{"formula": "amorphous InGaZnO4 (cooled at 270 K/ps)", "case": "Ga atom (bonded to 5 O; 3.88 Å from the defect) at an O vacancy holding two H (charge 0; as two H on metals; the missing O was bonded to 3 Zn; nearest metals Zn at 1.6 Å, Zn at 2.1 Å, Zn at 2.3 Å, Zn at 3.1 Å and In at 3.7 Å)", "xc": "r²SCAN", "remark": "such values missed their lab check; a learned potential made the glass", "quadrupole coupling C_Q of ⁷¹Ga [MHz]": 9.6, "field-gradient asymmetry η": 0.61}